First-principles data

Compound, Symmetry, Method, Remark, Result
Sn4CuAu3, P-3m1, DFT-r2SCAN, doubtful: it includes the strain energy of another functional's geometry, SnCu–SnAu mixing energy (P63/mmc endmembers as reference) -11.71 meV atom⁻¹
W2Re2S4Te3Se, Pm, DFT-PBE, doubtful: it includes the strain energy of another functional's geometry, WReS2Se2–WReS2Te2 mixing energy (Pm endmembers as reference) 0.285 meV atom⁻¹